When the reaction O-Ti(NMe2)3* + H2O → O-Ti(NMe2)2(OH)* + HNMe2 (co-reactant's ligand exchange; following O-H* + Ti(NMe2)4 → O-Ti(NMe2)3* + HNMe2; the grafted Ti is bonded to one O and one OH of the surface) on hydroxylated hexagonal La2O3(0001), with 10.0 OH per nm² (1.20 nm² cell) is calculated with r²SCAN+rVV10, the Ti-O bond length of the newly formed bond in the product is 1.97 angstrom.
We ran r²SCAN+rVV10 on the reaction O-H* + O-TiCl3* → (O)2TiCl2* + HCl (later ligand exchange; following O-H* + TiCl4 → O-TiCl3* + HCl; the grafted Ti is bonded to two O and one OH of the surface) on amorphous Ta2O5 with an areal OH density of 4.7 groups/nm² (1.27 nm² surface cell) (remark: may be largely strain; one patch of a glass that a learned potential made) and found that its Ti-O bond length of the newly formed bond in the product is 1.79 angstrom.